DFT results

INbTe4 (space group C2/m); r2SCAN+D4; density: 5.30 g/cm³; energy above competing phases: 35 meV/atom
BNi4Sc (space group P6/mmm); r²SCAN; density: 7.03 g/cm³; energy above competing phases: 18 meV/atom; cohesive energy: 5.25 eV/atom; states at Fermi level: 0.42 per eV per atom